Simulation summary

r2SCAN ΔSCF on r2SCAN+rVV10 geometries gives a surface Mo atom (bonded to 10 Mo, and to 2 C of the adsorbate; 0.2 Å above the adsorbate-free surface's top heavy atom; one of 2 alike) beside intact adsorbed Cr(CO)6 on bare Mo(110) (coverage 0.89 per nm²) (remark: its lab check passed, but had no case like this) a Mo 3d5/2 core-level binding energy (CLBE, Fermi-level reference, aligned to one measured peak) of 227.89 eV, a Mo 3d5/2 relative binding energy (substrate line set to zero) of 0.00 eV, an initial-state term of ΔEB(Mo 3d5/2) relative to the substrate line of 0.17 eV and a core-hole screening contribution to the Mo 3d5/2 BE shift relative to the substrate signal of -0.17 eV.
DD-r2SCAN predicts that the As_N–Va_N pair in GaN (gallium mononitride) (net spin 1 μB at charge +2 and 0 μB at charge +1) (remark: one charge is never the lowest (negative U); such values missed their lab check) has an emission FWHM at 0 K for electron capture in charge state +2 of 0.41 eV.